Calculated properties

formula  space group  case  method  remark  result
ZrN  P63/mmc  (10-10) surface, 11.0 Å film  PBE+rVV10L  doubtful: it includes the strain energy of another functional's geometry  surface energy 1.9 J/m²
AsO₄P  -  two-dimensional crystal  revPBE+D3(BJ)  -  ionization potential 8.5 eV
orthorhombic CoCuSi₂  Pmn2₁  -  GGA-PBE  -  volume 13 Å³ per atom
trigonal HfN₃Ti₂  P3̄m1  -  PET-MAD-S 1.6 (machine-learned potential)  -  energy of formation -2.0 eV per atom